1. SiI2CH3(ads) → SiICH3(ads) + I(ads) on Si-terminated NbSi2(10-12): rev-vdW-DF2 r(Si···I) of the scissile bond in the transition structure 3.29 Å, magnitude of the imaginary vibrational wavenumber at the saddle point, slab kept rigid 68 cm⁻¹, total net Bader charge of the adsorbed species in the TS geometry -0.43 e, zero-point vibrational energy correction to the forward reaction barrier -0.01 eV
2. SiI3(ads) → SiI2(ads) + I(ads) on Si-terminated Mo3Si(110): rev-vdW-DF2 r(Si···I) of the scissile bond in the transition structure 3.35 Å, magnitude of the imaginary vibrational wavenumber at the saddle point, slab kept rigid 68 cm⁻¹, total net Bader charge of the adsorbed species in the TS geometry -0.45 e, zero-point vibrational energy correction to the forward reaction barrier -0.01 eV
3. the reaction SiClI3* → SiClI2* + I* on Co/Si-terminated CoSi(100): rev-vdW-DF2 r(Si···I) of the scissile bond in the transition structure 3.52 Å, magnitude of the imaginary vibrational wavenumber at the saddle point, slab kept rigid 22 cm⁻¹, total net Bader charge of the adsorbed species in the TS geometry -0.44 e, zero-point vibrational energy correction to the forward reaction barrier 0.00 eV
4. loss of one I atom from adsorbed SiFI to the surface, forming SiF* and I*, on Si-terminated TiSi2 (C54) (111): rev-vdW-DF2 (remark: the saddle has no imaginary mode on a rigid slab) r(Si···I) of the scissile bond in the transition structure 2.82 Å, total net Bader charge of the adsorbed species in the TS geometry -0.45 e, zero-point vibrational energy correction to the forward reaction barrier -0.01 eV
5. the reaction SiFI3* → SiFI2* + I* on Si-terminated hexagonal MoSi2(10-11): rev-vdW-DF2 r(Si···I) of the scissile bond in the transition structure 2.67 Å, magnitude of the imaginary vibrational wavenumber at the saddle point, slab kept rigid 48 cm⁻¹, total net Bader charge of the adsorbed species in the TS geometry -0.16 e, zero-point vibrational energy correction to the forward reaction barrier -0.02 eV
6. SiFI2* → SiFI* + I* on Ni/Si-terminated NiSi(111): rev-vdW-DF2 r(Si···I) of the scissile bond in the transition structure 3.30 Å, magnitude of the imaginary vibrational wavenumber at the saddle point, slab kept rigid 73 cm⁻¹, total net Bader charge of the adsorbed species in the TS geometry -0.21 e, zero-point vibrational energy correction to the forward reaction barrier -0.01 eV
7. bond scission step SiIN(C(CH3)(NCH3))(CH3)* → SiN(C(CH3)(NCH3))(CH3)* + I* on the Si termination of CoSi2(111): rev-vdW-DF2 r(Si···I) of the scissile bond in the transition structure 3.16 Å, magnitude of the imaginary vibrational wavenumber at the saddle point, slab kept rigid 28 cm⁻¹, total net Bader charge of the adsorbed species in the TS geometry -0.31 e, zero-point vibrational energy correction to the forward reaction barrier -0.02 eV
8. SiFI(ads) → SiF(ads) + I(ads) on Si-terminated RhSi(011) (MnP type, axes b < a < c): rev-vdW-DF2 r(Si···I) of the scissile bond in the transition structure 3.63 Å, magnitude of the imaginary vibrational wavenumber at the saddle point, slab kept rigid 139 cm⁻¹, total net Bader charge of the adsorbed species in the TS geometry 0.20 e, zero-point vibrational energy correction to the forward reaction barrier -0.02 eV
9. the reaction SiF2I* → SiF2* + I* on Si-terminated IrSi(011) (axes b < a < c): rev-vdW-DF2 r(Si···I) of the scissile bond in the transition structure 2.85 Å, magnitude of the imaginary vibrational wavenumber at the saddle point, slab kept rigid 22 cm⁻¹, total net Bader charge of the adsorbed species in the TS geometry 0.16 e, zero-point vibrational energy correction to the forward reaction barrier -0.01 eV
10. SiBrI* dissociation to SiBr* + I* over Si-terminated TiSi(210) (lattice constants b < c < a): rev-vdW-DF2 r(Si···I) of the scissile bond in the transition structure 3.37 Å, magnitude of the imaginary vibrational wavenumber at the saddle point, slab kept rigid 85 cm⁻¹, total net Bader charge of the adsorbed species in the TS geometry -0.74 e, zero-point vibrational energy correction to the forward reaction barrier -0.01 eV
11. dissociation of adsorbed SiCl2I2 into SiCl2I* and I* on Si-terminated t-WSi2(112) (tetragonal): rev-vdW-DF2 r(Si···I) of the scissile bond in the transition structure 3.89 Å, magnitude of the imaginary vibrational wavenumber at the saddle point, slab kept rigid 25 cm⁻¹, total net Bader charge of the adsorbed species in the TS geometry -0.82 e, zero-point vibrational energy correction to the forward reaction barrier 0.01 eV
12. surface step SiIOC(CH3)(CHC(CH3)(O))* → SiOC(CH3)(CHC(CH3)(O))* + I* on the Si-terminated NiSi2(111) surface: rev-vdW-DF2 (remark: close to its periodic image, so may depend on the cell's size) r(Si···I) of the scissile bond in the transition structure 3.07 Å, magnitude of the imaginary vibrational wavenumber at the saddle point, slab kept rigid 42 cm⁻¹, total net Bader charge of the adsorbed species in the TS geometry -1.38 e, zero-point vibrational energy correction to the forward reaction barrier -0.01 eV
13. SiClI3* → SiClI2* + I* step on the Ni-terminated δ-Ni2Si(100) slab (axes b < a < c): rev-vdW-DF2 (remark: the saddle has no imaginary mode on a rigid slab; the barrier may be too low, as DFT didn't follow the whole path; the saddle is mainly another motion than the bond's breaking) r(Si···I) of the scissile bond in the transition structure 2.59 Å, total net Bader charge of the adsorbed species in the TS geometry -0.03 e, zero-point vibrational energy correction to the forward reaction barrier -0.01 eV
14. SiCl2I(ads) → SiCl2(ads) + I(ads) on Si-terminated TaSi2(10-12): rev-vdW-DF2 r(Si···I) of the scissile bond in the transition structure 3.31 Å, magnitude of the imaginary vibrational wavenumber at the saddle point, slab kept rigid 52 cm⁻¹, total net Bader charge of the adsorbed species in the TS geometry -0.54 e, zero-point vibrational energy correction to the forward reaction barrier -0.01 eV
15. the reaction cyclo[C(CH2CH3)(SiI2)CHCHCHCH]* → cyclo[C(CH2CH3)(SiI)CHCHCHCH]* + I* on Ru/Si-terminated CsCl-type RuSi(110): rev-vdW-DF2 r(Si···I) of the scissile bond in the transition structure 3.05 Å, magnitude of the imaginary vibrational wavenumber at the saddle point, slab kept rigid 26 cm⁻¹, total net Bader charge of the adsorbed species in the TS geometry -0.27 e, zero-point vibrational energy correction to the forward reaction barrier -0.01 eV
16. the reaction SiH2I* → SiH2* + I* on Si-terminated PtSi(011) (axes b < a < c): rev-vdW-DF2 r(Si···I) of the scissile bond in the transition structure 2.94 Å, magnitude of the imaginary vibrational wavenumber at the saddle point, slab kept rigid 91 cm⁻¹, total net Bader charge of the adsorbed species in the TS geometry 0.22 e, zero-point vibrational energy correction to the forward reaction barrier -0.02 eV